compound  symmetry  system  theory  remark  result
non-crystalline WO3  -  one N2 molecule, at one cell's bottleneck, centred 2.89 Å from the nearest atom of the undisturbed glass, closest contact N to O 3.00 Å  r²SCAN+rVV10  not checked against measurements; a learned potential made the glass; its cells are open ones, with large voids; what the saddle joins is unconfirmed; a lower path may be missing; counted from a lower form of the glass; the top is approximate, as no saddle converged  bottleneck energy of the easiest diffusion path through the glass, relative to the most stable site 0.18 eV
antipolar Pbca phase of HfO2 with K substituted on 6.25% of the cation sites and 4.69% of the O sites vacant for charge compensation  -  stress-free, one quasi-random Hf30K2O61 cell  DFT (PBEsol)  not checked against measurements; the polar phase is strongly distorted  relative energy with respect to the ferroelectric Pca2_1 phase -28.2 meV per formula unit
Co substituting for Si at the coincidence interface of tetragonal WSi2(110) with Ti-terminated TiN(111)  -  one solute atom per 0.71 nm², matched at 4:9 surface cells, rotated by 0.2°, TiN strained by 1.2% and 0.4%  DFT (PBEsol)  the same calculation in r2SCAN missed its lab check; an idealized interface, with no sites tried inside the TiN; the conductor would break within itself first  change in Griffith work of interfacial separation per solute atom (Rice-Wang, negative if embrittling), solute on the WSi2 fracture surface -0.85 eV
amorphous Ga2O3 (a-Ga2O3)  -  O atom (bonded to 3 Ga at 1.83 to 1.90 Å), defect-free, quenched sample 7  HSE06 on r²SCAN geometries  such values missed their lab check; a learned potential made the glass  ¹⁷O quadrupole coupling constant (C_Q) 4.55 MHz
ceria (CeO2)  -  K-on-Ce substitution, with the pure elements as reservoirs  rev-vdW-DF2 with HSE06 band edges  not checked against measurements  defect formation enthalpy with the Fermi energy at midgap 9.26 eV; thermodynamically stable charge state at EF = E_VBM + Eg/2 -3 e
otherwise clean InP(110)  -  reaction Cl* + H* → HCl(g) (recombinative desorption) at two top atoms that face each other across a trough (In-Cl and P-H), 1.47 nm² cell  transition-state theory on HSE06-D3(BJ)//r²SCAN+rVV10  r2SCAN+rVV10 missed its lab check on barriers; the products lie above the transition state; the saddle may be that of another motion  log10 k (k in s⁻¹) at 400 °C 6.2; log10 k (k in s⁻¹) at 550 °C 7.6; log10 k (k in s⁻¹) at 700 °C 8.6
monoclinic HfO2  -  F-on-O substitution paired with an Y-on-Hf substitution, charge -1, spin 1/2, on the O site with 3 Hf at a mean 2.08 Å, about C1 symmetry, nucleus: Hf with 6 O at 2.07 to 2.27 Å and 1 F at 2.16 Å, with the most spin  PBEsol on HSE06 geometries  -  net spin within the atom's Voronoi cell 0.225 electrons
gas-phase dissociation Mn(OH)(acac) → Mn(acac) + OH  -  acac: acetylacetonato  B2GP-PLYP-D3(BJ)//ωB97X-D3(BJ)  not checked against measurements  D_0 4.36 eV
θ-Al2O3  C2/m  Hf interstitial defect, in the lowest form on its migration path  DFT (PBEsol)  depends on the cell's size; a rival form or path lies close; not checked against measurements  P_min (q = +2, EF at VBM), lowest principal value of the elastic dipole tensor Pij (P > 0 for expansion) 23.6 eV; intermediate principal value of the elastic dipole tensor (positive = expansive) for charge state +2, Fermi level at the VBM 31.2 eV; largest principal elastic dipole component, q = +2, Fermi level referenced to and set at the VBM (positive sign for lattice dilation) 43.9 eV
reaction Ti(N(CH3)2)2Cl2* → Ti(N(CH3)2)2Cl* + Cl* on Al-terminated γ-TiAl(110) precovered with 5.8 C2H5 per nm²  -  1.37 nm² cell  optB88-vdW//rev-vdW-DF2  the same calculation in rev-vdW-DF2 missed its lab check on clean surfaces' barriers; the surface itself rearranges; the barrier may be too high, as the path starts above the reactants' lowest state; the program warned about an electronic state; the layer rearranges into a higher form than its reference, and a lower one may exist; may include a further rebuilding of the surface  Ea from the adsorbed reactant 1.26 eV
bare Co(0001) surface  -  reaction BH3 → BH2* + H* (dissociative adsorption), 0.84 nm² cell  RPBE//r²SCAN+rVV10  not checked against measurements  E_ads before reaction (negative = bound) -1.63 eV; reaction energy with the separated reactants as the zero of energy, to the product -1.58 eV; reaction energy relative to the separated reactants, product at the best site found -1.62 eV
bixbyite In2O3  Ia-3  F on O's site next to Zn on In's site, charge +1, spin 1/2, on the In site with 6 O at a mean 2.19 Å, about C1 symmetry, nucleus: Zn with 5 O at 2.04 to 2.12 Å, part of the defect, 2.06 Å from the atom with the most spin  r²SCAN on HSE06 geometries  -  CQ(⁶⁷Zn) 13.4 MHz; net spin within the atom's Voronoi cell 0.046 electrons
Y_Al point defect close to the interface of amorphous Al2O3 on amorphous InGaZnO4  -  0.5 Å into the amorphous InGaZnO4 from interface 2, at a site bonded to 4 O  HISS  one site in one model; shallow levels aren't counted; includes a wider rearrangement of the stack  stable charge q between the valence and conduction band edges of a-InGaZnO4 0.00 e
reaction SiH3N(CH3)2* → N(CH3)2* + SiH3* on Si-terminated IrSi(011) (axes b < a < c) precovered with 7.6 Cl per nm²  -  1.57 nm² cell  RPBE//rev-vdW-DF2  the layer rearranges into a higher form than its reference, and a lower one may exist  transition-state energy relative to the gas-phase reactant 3.78 eV
reaction MoCp2Cl2* → MoCpCl2* + (Cp)* on Mo(110) precovered with 1.7 (Cp) per nm²  -  1.75 nm² cell  optB88-vdW//rev-vdW-DF2  the same calculation in rev-vdW-DF2 missed its lab check on clean surfaces' barriers; an adsorbed state may be short-lived; the path may rise further; only an estimate, as no saddle converged  Ea from the adsorbed reactant 0.59 eV
SiO2 on Si0.75Ge0.25(110) strained to the silicon lattice  -  Si dangling bond (backed by three Si, a centre of the Pb family) near the interface, 0.7 Å into the Si0.75Ge0.25 from interface 2, total charge 0, reaction: Si• + HF → Si-F + H  RPBE  one path at one site in one model; the released atom ends up bonded, not free; not checked against measurements  forward reaction barrier 0.79 eV; reverse activation energy 1.13 eV; total-energy change from initial to final state -0.34 eV
amorphous oxide with a metal composition of In:Ga:Zn = 10:1:1  -  O atom (bonded to 3 In; to 4 In without the defect; 1.89 Å from the defect) at interstitial H (charge +1; as a hydroxyl; nearest metals In at 2.8 Å, In at 2.9 Å, In at 2.9 Å, In at 3.0 Å and In at 3.0 Å)  r2SCAN meta-GGA  such values missed their lab check; a learned potential made the glass; includes a lasting rearrangement of the glass  ¹⁷O quadrupole coupling constant (C_Q) 4.45 MHz; EFG asymmetry parameter η 0.62
hydroxylated α-cristobalite SiO2(101) (single silanols, 4.9 OH/nm²)  -  those unreacted O-H bonds that were held in place (5 per cell) around the step O-H* + Si(nPr)Cl3 → O-SiCl3* + C3H8, 1.6 nm² cell  finite-field PBEsol  not checked against measurements; the product may have lower forms; each bond is taken as a local mode  post-reaction IR intensity summed over their stretching modes, with the field perpendicular to the surface 38 km/mol
EtOH adsorbed on hydroxylated monoclinic ZrO2(-111), with 2.3 terminal OH, 2.3 bridging OH and 2.3 H2O per nm²  -  coverage 0.75 per nm², intact  r²SCAN+rVV10  not checked against measurements  energy of adsorption, negative when adsorption is favorable -1.22 eV
substitutional H on an O site in amorphous indium hafnium oxide (In/Hf = 5/1)  -  mean over sites, Fermi level at the conduction band minimum, against ½O2 and ½H2  r2SCAN meta-GGA  a learned potential made the glass; not checked against measurements; some of its traps are shallow in r2SCAN, and may ionise in a larger cell  formation energy in charge state -1 4.84 eV
a single Au adatom on Ta(110) under 1.5% of biaxial compression  -  -  r²SCAN+rVV10  this method missed its lab check on metal adatoms  adatom adsorption energy, E_ads = E(slab+atom) − E(slab) − E(atom) -4.783 eV
4H-SiC  -  Mg-on-Si substitution paired with antisite Si on the C sublattice, 4H polytype, charge -1, spin 1/2, on the quasi-cubic site of C and the quasi-cubic site of Si, about C3v symmetry, nucleus: C with 4 Si at 1.87 to 1.90 Å, 3.26 Å from the atom with the most spin, mean of 3 alike  r²SCAN on HSE06 geometries  in a test radical the isotropic part was over 25% off the all-electron value  ¹³C isotropic hyperfine parameter a_iso 16.2 MHz; ¹³C anisotropic hyperfine parameter b (A∥ = a + 2b) 2.82 MHz
diamond cubic Si  Fd-3m  Al on Si's site next to Te on Si's site, charge 0, spin 1/2, about C3v symmetry, nucleus: Te with 3 Si at 2.62 Å and 1 Al at 2.69 Å, part of the defect, 2.62 Å from the atom with the most spin  r²SCAN on HSE06 geometries  the cell is far too small for this state  net spin within the atom's Voronoi cell 0.021 electrons
AlN(10-10) terminated by one OH per top Al and one H per top N, after OH→Br substitution of 1.1 per nm²  -  0.93 nm² cell  r²SCAN+rVV10  the starting surface has a lower form  vacuum level offset between the modified and unmodified surfaces (modified minus unmodified), referenced to the bulk-like region of the slab 0.37 eV
planar-constrained hexagonal h-AlN with 8.33% of the cations replaced by Li and 8.33% by V  -  stress-free, one quasi-random Al40Li4V4N48 cell  r²SCAN+rVV10  not checked against measurements  lattice parameter a 3.297 Å; c lattice parameter 4.164 Å
non-crystalline Si4O5N2  -  reaction Si-O + HBr → Si-Br + H-O of one molecule with one Si-O bond, at one 1.62 Å bond picked for a low transition state, with the attacked Si bonded to 2 O and 2 N, and the leaving O to 2 Si at an angle of 132° to the bond  PBE0-D3(BJ) on r²SCAN+rVV10 geometries  a learned potential made the glass; the attacked bond doesn't fully break  theoretical gamma-point energy gap of the simulation cell at the TS geometry 6.00 eV; theoretical Γ-point band gap of the product supercell 5.95 eV
In on Al's site near the interface of Al2O3 on As-terminated In0.5Ga0.5As(001)  -  1.3 Å into the amorphous Al2O3 from interface 1, the upper As-terminated (001) face of In0.5Ga0.5As against Al2O3, at a site bonded to 4 O  HSE06 hybrid DFT  one site in one model  net spin magnetic moment in charge state 0 0.00 μ_B; nearest-neighbor distance of the In atom, to O, charge state 0 2.081 Å; intrinsic atomic orbital (IAO) partial charge of In in charge state 0 1.07 e
amorphous Si2N2O surface bearing 1.7 NH2 groups, 3.4 OH groups and 3.4 NH groups per square nanometer  -  etch step (*N)(*O)2Si(OH) + H2O(g) → (*O)2Si(OH)2 + *NH (H2O breaking the Si-N back bond, with a neighbouring group of the surface as the proton's relay), at the Si that starts bonded to O at 1.62, O at 1.63, O at 1.63 and N at 1.71 Å, whose 1.71 Å bond breaks, 1.18 nm² cell  r²SCAN+rVV10  one patch of a glass that a learned potential made; one site of one small amorphous model; the surface is metastable, as it has a lower form  highest occupied orbital energy of the initial slab on the absolute vacuum scale -5.75 eV; LUMO level of the slab before the etch step (E_vac = 0) -1.30 eV
aqueous half-reaction [CeF2(H2O)7]²⁺ + e⁻ ⇌ [CeF2(H2O)6]⁺ + H2O  -  -  r²SCAN-D4/SMD//B3LYP-D4 with no outer waters and a literature proton hydration energy  the same calculation in ωB97M-V/SMD missed its lab check; the method's mean absolute error on like measurements is 0.26 V; Ce's f orbital was held fixed, which can move it by several kJ/mol  standard half-cell reduction potential versus SHE 0.77 V
the reaction SiH2I2* → SiH2I* + I* on Si-terminated PtSi(011) (axes b < a < c) precovered with 5.1 F per nm²  -  1.58 nm² cell  rev-vdW-DF2  this method missed its lab check on clean surfaces' barriers; the barrier may be too high, as the path starts above the reactants' lowest state; the surface itself rearranges; the layer rearranges into a higher form than its reference, and a lower one may exist; it binds differently on the clean surface  TS energy shift, covered minus clean surface, gas-referenced 1.10 eV
a-Ga-Zn-O (cation ratio Ga:Zn = 1:5)  -  O atom (neighbours Zn at 1.96 Å (which has 4 O), Zn at 1.97 Å (4 O), Zn at 2.04 Å (4 O), Zn at 2.05 Å (4 O)), defect-free, quenched sample 6, 1 eV broadening, energy scale calibrated to ZnO's measured peak  LAK with a full core hole on r²SCAN geometries  such values missed their lab check; a learned potential made the glass  rising-edge energy at 0.25 Mb in the O K-edge absorption spectrum 532.05 eV; center of gravity of the O K-edge absorption from 528 to 548 eV 538.43 eV; O K-edge XANES peak energy (peak 1 of 4) 533.6 eV; O K-edge absorption peak energy (2nd of 4 peaks) 534.8 eV; hν at O K-edge XAS peak 3 of 4 541.7 eV; energy of the 4th of 4 peaks in the oxygen K-edge X-ray absorption spectrum 544.0 eV
V_Ge near the GeO2/Ge(001) interface  -  0.1 Å into the amorphous GeO2 from interface 2, at a site bonded to 1 Ge + 3 O  TASK  one site in one model; one charge is only metastable; the defect moves or rebonds away from this site; includes a wider rearrangement of the stack; the same calculation in HSE06 missed its lab check  0/-1 trap level above the germanium valence band edge 2.10 eV; 0/-2 trap level above the germanium valence band edge 1.23 eV